{"compound": "monoclinic HfO₂", "system": "fluorine–scandium complex (FO–ScHf), charge -1, spin 1/2, on the O site with 3 Hf at a mean 2.08 Å, about C1 symmetry, nucleus: Hf with 7 O at 2.05 to 2.24 Å, 3.39 Å from the atom with the most spin", "method": "DD-PBE0 on HSE06 geometries", "remark": "hardly checked against measurements for such a metal; the orbital term is left out, and may be large; the isotropic part lacks core polarization", "isotropic ¹⁷⁷Hf hyperfine coupling a [MHz]": 19.7, "axial ¹⁷⁷Hf hyperfine coupling b (A∥ = a + 2b) [MHz]": -1.02}